1. CrTi2HfC4 (Cm): PBEsol mean nearest-neighbour (NN) distance of carbon for a coordination number of 6 2.159 Å
2. Zr2CN (#59), superlattice with a 2 + 2 repeat: r2SCAN mean nearest-neighbour (NN) distance of carbon for a coordination number of 6 2.316 Å
3. MgLa2CN (#65), superlattice with a 1 + 1 repeat: r2SCAN mean nearest-neighbour (NN) distance of carbon for a coordination number of 6 2.605 Å